- CaCuP (space group P6₃/mmc, hexagonal): HSE06 with spin-orbit coupling where it matters, at 300 K HSE06 electron DOS mass 2.51 m_e
- Zr₄N₅ (space group C2/m, monoclinic), (3 1 -2) slab: DFT-PBEsol surface energy γ 1.36 J m⁻²